{"compound": "tetragonal (P42/nmc) ZrO2 with La on 3.12% of the cation sites and F on 1.56% of the anion sites", "system": "stress-free, one quasi-random Zr31LaO63F cell", "method": "HSE06 on r2SCAN+rVV10 geometries", "remark": "not checked against measurements", "computed band gap (counting any defect levels) [eV]": 5.63}
{"compound": "clean Si(001)-2x1", "system": "reaction SiH3CH3(g) → SiH2CH3* + H* (dissociative adsorption; SiH2CH3 goes to the Sn atom and H to the Si atom) at the two atoms of one dimer (bare Si and bare Sn), 2.36 nm² surface cell", "method": "rev-vdW-DF2//r2SCAN+rVV10", "remark": "r2SCAN+rVV10 missed its lab check on barriers; the saddle covers only part of the step", "activation barrier (from the adsorbed state) [eV]": 0.28, "transition-state energy (relative to the separated reactants) [eV]": -0.28}
{"compound": "Sc-doped wurtzite AlN with Sc on 50% of cation sites", "system": "0 GPa, Al24Sc24N48 quasirandom supercell, single configuration", "method": "DFT-HSE06", "remark": "the same calculation in r2SCAN+rVV10 missed its lab check", "optical permittivity perpendicular to c": 5.04, "optical permittivity along c": 5.35}
{"compound": "reaction RuCp2* → Ru(Cp)* + (Cp)* on Ru/Si-terminated CsCl-type RuSi(110)", "method": "harmonic transition-state theory on rev-vdW-DF2", "remark": "this method missed its lab check on barriers; the saddle is mainly another motion than the bond's breaking", "log10 of the forward rate constant in s⁻¹ (200 °C)": -9.0, "log10 of the forward rate constant in s⁻¹ (300 °C)": -5.1, "log10 of the forward rate constant in s⁻¹ (400 °C)": -2.4, "log10 of the backward rate constant in s⁻¹ (300 °C, per site at unit coverages)": -12.6, "log10 of the reaction probability per collision from the gas (300 °C)": -16.4}
{"compound": "gas-phase reaction SiCl3(CH2CH2CH3) + SiH(NH2)3 → SiHCl2(CH2CH2CH3) + SiCl(NH2)3", "system": "second reactant: a molecular model of a hydride on nitride; surface modeled: silicon nitride", "method": "transition-state theory with Eckart tunneling on ωB97M-V//ωB97X-D3(BJ)", "remark": "not checked against measurements", "log10 of the rate constant in cm³ molecule⁻¹ s⁻¹ (100 °C, high-pressure limit)": -33.8, "log10 of the rate constant in cm³ molecule⁻¹ s⁻¹ (200 °C, high-pressure limit)": -30.1, "log10 of the rate constant in cm³ molecule⁻¹ s⁻¹ (300 °C, high-pressure limit)": -27.6, "log10 of the rate constant in cm³ molecule⁻¹ s⁻¹ (400 °C, high-pressure limit)": -25.8}
{"compound": "amorphous ternary oxide containing gallium and zinc in a mole ratio of 1 to 2", "system": "Zn atom (bonded to 4 O; 3.34 Å from the defect) at interstitial H (charge -1; as a hydroxyl; nearest metals Ga at 2.3 Å, Zn at 2.4 Å, Ga at 2.7 Å, Ga at 2.8 Å and Zn at 2.9 Å)", "method": "DFT-r2SCAN", "remark": "such values missed their lab check; a learned potential made the glass; metals trap two of the electrons, and in HSE06 such forms are almost never as stable as charge +1", "quadrupole coupling C_Q of ⁶⁷Zn [MHz]": -34.9, "field-gradient asymmetry η": 0.54}
{"compound": "cassiterite (SnO2)", "system": "Zr dopant on a Sn site, defect conc. 1E20/cm³, charge 0", "method": "PBEsol (partly with r2SCAN force constants) + T-matrix and Boltzmann transport", "remark": "the same calculation in r2SCAN missed its lab check", "mean phonon-defect scattering rate (1.5 THz) [ns⁻¹]": 0.24, "mean phonon-defect scattering rate (2 THz) [ns⁻¹]": 2.7, "mean phonon-defect scattering rate (3 THz) [ns⁻¹]": 25, "mean phonon-defect scattering rate (4 THz) [ns⁻¹]": 10, "mean phonon-defect scattering rate (6 THz) [ns⁻¹]": 12, "mean phonon-defect scattering rate (8 THz) [ns⁻¹]": 25}
{"compound": "single gas-phase pair of neutral Al and Ir atoms", "system": "lowest state identified, negative values mean the iridium end is negative", "method": "scalar-relativistic r2SCAN", "dipole moment (1.2 Å apart) [D]": 0.91, "dipole moment (1.3 Å apart) [D]": 0.38, "dipole moment (1.4 Å apart) [D]": -0.28, "dipole moment (1.5 Å apart) [D]": -0.89, "dipole moment (1.6 Å apart) [D]": -0.68, "dipole moment (1.8 Å apart) [D]": -0.50}
{"compound": "TaAl3", "space_group": "I4/mmm", "system": "D022 structure, in tension along [110], other stresses relaxed", "method": "DFT-PBEsol", "remark": "the same calculation in r2SCAN missed its lab check", "ideal tensile strength (first peak of the true stress) [GPa]": 23.8}
{"compound": "GaMe3 adsorbed on bare bixbyite In2O3(111)", "system": "adsorbed without dissociation, 0.56/nm²", "method": "rev-vdW-DF2//r2SCAN+rVV10", "remark": "not checked against measurements; at best metastable, as a reacted form is lower in r2SCAN+rVV10", "adsorption energy (negative if bound) [eV]": -1.19}
{"compound": "SiO2 on Si0.75Ge0.25(001) pseudomorphic to Si", "system": "O atom (bonded to 2 Si at 1.65 to 1.66 Å with an angle of 149°; 4.1 Å from the defect's centre; 0.2 Å into the Si0.75Ge0.25 from the interface) at interstitial H (charge -1; 0.5 Å into the Si0.75Ge0.25 from the interface) in a stack", "method": "PBEsol ΔSCF on HSE06 geometries", "remark": "atoms' shifts narrowly missed their lab check; one small model of the interface; the alloy is an ordered stand-in; includes this model's interface dipole", "core-level O 1s binding-energy shift (relative to the mean line inside the amorphous SiO2 without the defect) [eV]": -1.48, "initial-state part of the O 1s shift (relative to the mean line inside the amorphous SiO2 without the defect) [eV]": -0.08, "final-state (screening) part of the O 1s shift (relative to the mean line inside the amorphous SiO2 without the defect) [eV]": -1.40}
{"compound": "atomic O adsorbed on Ru(10-15) precovered with 14.8 O per nm²", "system": "1.35 nm² cell", "method": "rev-vdW-DF2", "remark": "the layer rearranges into a higher form than its reference, and a lower one may exist; the search may have missed a lower arrangement of the layer", "net Bader charge on the adsorbate [e]": -0.66, "work function change on adsorption [eV]": 0.02, "highest harmonic wavenumber of the adsorbate [cm-1]": 597}
{"compound": "polar orthorhombic (Pca21) ZrO2 with Y on 6.25% of the cation sites, Si on 3.12% of the cation sites and compensating vacancies on 1.56% of the O sites", "system": "stress-free, one quasi-random Zr29Y2SiO63 cell, single domain, axis 1 the long one and 3 along the polarization as counted from fluorite", "method": "DFT-PBEsol", "remark": "not checked against measurements; functionals disagree widely", "piezoelectric constant e33 [C/m²]": -0.64}
{"compound": "amorphous SiO2 dried to 1.4 free OH per nm², with strained Si atoms exposed", "system": "SiH4 adsorbed, cell footprint 1.45 nm², gas pressure set to 10 Pa", "method": "transition-state theory on HSE06-D3(BJ)//r2SCAN+rVV10", "remark": "not checked against measurements; one patch of a glass that a learned potential made; the slab has a lower form", "log10 of the equilibrium fractional coverage by the intact molecule, ignoring reactions (250 °C)": -6.5}
{"compound": "one added water molecule (whole or as two hydroxyls) in amorphous In-Zn oxide (In:Zn = 1:1)", "system": "at a site beside a void where it rests at charge 0 as two hydroxyls, with O bonded to Zn at 1.95 Å, Zn at 2.12 Å, In at 2.15 Å, and O bonded to Zn at 2.01 Å, Zn at 2.14 Å, Zn at 2.23 Å, Fermi level at the conduction band minimum, against water vapour", "method": "HSE06 (relaxed in HSE06)", "remark": "a learned potential made the glass; not checked against measurements, and a related check on crystals missed; without dispersion; one site in one model; includes a lasting rearrangement of the glass", "formation energy (charge 0) [eV]": -0.61}
{"compound": "Ge", "space_group": "Fd-3m", "system": "[111] tensile deformation with full transverse and shear relaxation", "method": "DFT-r2SCAN", "true tensile stress (at 1% tensile strain) [GPa]": 1.52, "true tensile stress (at 2.5% tensile strain) [GPa]": 3.68, "true tensile stress (at 5% tensile strain) [GPa]": 6.80, "true tensile stress (at 7.5% tensile strain) [GPa]": 9.53, "true tensile stress (at 10% tensile strain) [GPa]": 11.7, "true tensile stress (at 12.5% tensile strain) [GPa]": 13.3}